Simulation summary

the aqueous [AsO2(HPO4)(OH)]²⁻ ion (tetrahedral, singlet, ligand bound by 1 phosphoryl O, protonated at phosphoryl O; ligand, in any protonation state: phosphate) was studied in B3LYP-D4/C-PCM with no outer waters, where its computed As–O(P=O) bond length equals 1.814 Å, its minimum As=O(oxo) bond length equals 1.646 Å, its r_max(As=O) equals 1.668 Å and its As–OH bond length equals 1.772 Å.